Computed values

Crystal  Space group  Case  Method  Remark  Result
ZnPdSr  Pnma  -  HSE06  -  computed band gap 0.00 eV
Hf6ZrNbN8  Cm  -  r²SCAN  -  density of states within about 0.4 eV of the Fermi level 0.313 states/eV per atom
MgSO₄  I4̄  (100) face, 10.4 Å thin film  HSEsol  -  electron affinity 2.83 eV
Rb₅ClI₄  Immm  -  r²SCAN  -  formation energy -1.91 eV/atom
TaPt9Ga2  P4/mmm  -  r²SCAN  -  density of states within about 0.4 eV of the Fermi level 0.404 states/eV per atom
InNiY  P6̄2m  (101̄0) face, 19.1 Å thin film  HSE06  -  density of states within about 0.2 eV of the Fermi level 0.547 states/eV per atom
Ti₄HfC₂N₃  C2/m  (001) face, 14.5 Å thin film  PBEsol  -  density of states within about 0.2 eV of the Fermi level 0.317 states/eV per atom
B₇P₄AsSb₂  Cm  neutral boron vacancy (VB) (site 3 of 7), 42-atom cell, μi = μi(pure element)  MS1  doubtful: it includes the strain energy of another functional's geometry  formation energy 2.51 eV